Calculated properties

Q: What does r2SCAN meta-GGA give for a Ga atom (neighbours O at 1.82, 1.82, 1.87 and 1.89 Å; nearest metal Ga at 2.93 Å; 2.61 Å from the defect) at interstitial H (charge +1; as a hydroxyl; nearest metals Ga at 2.4 Å, Zn at 2.6 Å, Ga at 2.6 Å, Ga at 3.1 Å and Zn at 3.1 Å) in amorphous InGaZnO4 (remark: such values missed their lab check; a learned potential made the glass)?
A: The quadrupole coupling C_Q of ⁷¹Ga is -23.1 MHz and the field-gradient asymmetry η is 0.68.

Q: What does HSE06 on r2SCAN geometries give for a Ga atom (bonded to 4 O; 3.85 Å from the defect) at interstitial H (charge -1; as a hydroxyl; nearest metals Ga at 2.5 Å, Zn at 2.7 Å, In at 2.8 Å, Ga at 3.4 Å and Zn at 3.6 Å) in a-InGaZnO (In:Ga:Zn = 1:1:4) (remark: such values missed their lab check; a learned potential made the glass; metals trap two of the electrons, and in HSE06 such forms are almost never as stable as charge +1; includes a lasting rearrangement of the glass)?
A: The quadrupole coupling C_Q of ⁷¹Ga is -17.4 MHz.